First-principles data

Compound & Symmetry & Case & Theory & Remark & Result & measured \\
\hline
monoclinic Pd-Ni compound Pd₃Ni₇ & C2/m, monoclinic & - & hybrid DFT (HSE06) & - & density of states N(E) averaged over approximately E_F ± 0.2 eV 0.268 states/eV per atom; spin polarization near E_F -27.30 %; highest spin moment of any atom 1.016 Bohr magnetons & - \\
rhombohedral Au-In compound Au₆In & R-3, rhombohedral & at 5 GPa & AM05 & - & density of states N(E) averaged over approximately E_F ± 0.2 eV 0.317 states/eV per atom & - \\
tetragonal Zn-Cu compound Zn₄Cu₃ & I4/mmm, tetragonal & -3% uniaxial strain along [110] & DFT (r2SCAN) & - & density of states N(E) averaged over approximately E_F ± 0.2 eV 0.227 states/eV per atom; uniaxial tensile stress (negative in compression) -2.365 GPa & - \\
tetragonal Ta-Al compound TaAl₈ & I4/mmm, tetragonal & - & DFT (PBEsol) & - & density of states N(E) averaged over approximately E_F ± 0.2 eV 0.565 states/eV per atom & - \\
RuAl5 & P4/mmm & - & DFT-LDA & doubtful & density of states N(E) averaged over approximately E_F ± 0.2 eV 0.310 states/eV per atom & - \\
cubic Rb₃CrTe₄ (rubidium chromium telluride) & I-43m, cubic & -1.5% biaxial strain in the (001) plane & r²SCAN+rVV10 & - & density of states N(E) averaged over approximately E_F ± 0.2 eV 0.625 states/eV per atom; spin polarization near E_F 98.11 %; highest spin moment of any atom 2.391 Bohr magnetons & - \\
hexagonal PtGe (platinum germanide) & P6₃/mmc, hexagonal & - & DFT (PBEsol) & - & density of states N(E) averaged over approximately E_F ± 0.2 eV 0.437 states/eV per atom; mean carrier speed at the Fermi energy 7.808 10⁵ m/s; shear modulus (VRH average) 48.06 GPa; Young's modulus (Voigt–Reuss–Hill average) 131.8 GPa; elastic stiffness coefficient c11 206.3 GPa; elastic stiffness coefficient c12 154.2 GPa & - \\
L12 Ni3Fe & Pm-3m & - & rMS-RPBEl & - & density of states N(E) averaged over approximately E_F ± 0.2 eV 0.639 states/eV per atom; mean carrier speed at the Fermi energy 3.769 10⁵ m/s; spin polarization near E_F -58.45 %; highest spin moment of any atom 3.064 Bohr magnetons & ordered moment 2.99 μB (Cu3Au type, for Fe, ordered state) \\